Calculations on an O atom (bonded to 1 In and 2 Ga at 1.84 to 2.18 Å) (the higher in coupling of 2 such) in amorphous InGaZnO4 with a low mass density of 5.53 g cm⁻³ (defect-free, melt-quenched sample 4) with r2SCAN (remark: such values missed their lab check; a learned potential made the glass) yield a C_Q(¹⁷O) of 5.74 MHz and an asymmetry parameter η of the electric field gradient tensor of 0.35.